Calculated properties

r2SCAN meta-GGA predicts that YOsB$_{2}$ (space group Pnma) has a modulus of rigidity of 136 GPa and an E of 338 GPa.

r2SCAN meta-GGA gives the CaAl$_{3}$ (2 1 0) surface (space group Pm$\bar{3}$m) (remark: perhaps lowered by a distortion) a surface energy per unit area of 0.7 J m⁻².